Simulation summary

r²SCAN+rVV10 gives TlMoCl4 (P-1, #2) a net moment of 0.00 μB per atom.

GGA-PBE predicts that Cs2LiVO4 (F-43m, #216) has a net moment of 0.00 μB per atom.

HSE06 predicts that TlAuI2 (Pnnm, #58) has a net moment of 0.00 μB per atom.

r²SCAN predicts that Ni2Os(CN)6 (P-31m, #162) has a net moment of 0.00 μB per atom.

r²SCAN+rVV10 predicts that CuAlI4 (I-4) has a net moment of 0.00 μB per atom.

r²SCAN predicts that LiCuRu2O6 (Immm, #71) (remark: the magnetic order is undecided) has a net moment of 0.40 μB per atom.

GGA-PBE predicts that SrSn2Se4 (Cmc21) has a net moment of 0.00 μB per atom.

r²SCAN+rVV10 predicts that Ag2GeTe3 (Cmc21, #36) has a net moment of 0.00 μB per atom.

GGA-PBE predicts that Mg3SbN (Pm-3m, #221) has a net moment of 0.00 μB per atom.

r²SCAN predicts that BiMg2VO6 (Cmcm, #63) has a net moment of 0.00 μB per atom.

r²SCANh gives LuAgMo2O8 (I-4, #82) a net moment of 0.00 μB per atom.

r²SCAN predicts that RbMg2AlSe4 (I-42m) has a net moment of 0.00 μB per atom.

r²SCAN predicts that WNiSi (Imma, #74) has a net moment of 0.00 μB per atom.

rev-vdW-DF2 predicts that demicheleite-(Cl) (bismuth sulfochloride) (Pnma, #62) has a net moment of 0.00 μB per atom.

r²SCAN+U predicts that CuMoF6 (P-1) has a net moment of 0.12 μB per atom.

r²SCAN gives Zr2Fe3Si (R-3m, #166) (remark: the magnetic order is undecided) a net moment of 0.73 μB per atom.

r²SCAN gives UIrSi (Cmcm, #63) a net moment of 0.00 μB per atom.

r²SCAN predicts that Hf3TaFe8 (P3m1, #156) has a net moment of 1.27 μB per atom.

r²SCAN+rVV10 gives PbHgF4 (I41/amd, #141) a net moment of 0.00 μB per atom.

GGA-PBE gives ErPdTl (P-62m) (remark: 4f moments left out) a net moment of 0.00 μB per atom.

r²SCANh gives NaCuO2 (C2/m) a net moment of 0.00 μB per atom.

r²SCAN gives Al2(CN2)3 (R-3c) a net moment of 0.00 μB per atom.

r²SCAN+U gives K5V12O6F17 (P4/mmm, #123) a net moment of 0.00 μB per atom.

r²SCAN+rVV10 gives Be2BC (R-3m, #166) a net moment of 0.00 μB per atom.

r²SCAN gives Mg6Ni3Ru (R32, #155) a net moment of 0.25 μB per atom.

vdW-DF-cx predicts that La2RhRuI2 (P-3m1, #164) (remark: the magnetic order is undecided) has a net moment of 0.06 μB per atom.

r²SCAN+rVV10 predicts that Bi2CrO6 (I-42m) has a net moment of 0.00 μB per atom.

r²SCAN+rVV10 gives Pm4S3 (R-3m, #166) (remark: 4f moments left out; the magnetic order is undecided) a net moment of 0.16 μB per atom.

r²SCAN+rVV10 predicts that LuSbO4 (P2/c, #13) has a net moment of 0.00 μB per atom.

r²SCAN+rVV10 predicts that CsPF6 (cesium hexafluorophosphate) (Fm-3m, #225) has a net moment of 0.00 μB per atom.

r²SCAN predicts that MgAlPTe (P3m1, #156) has a net moment of 0.00 μB per atom.

rev-vdW-DF2 gives AsF3 (arsenic trifluoride) (R3m, #160) a net moment of 0.00 μB per atom.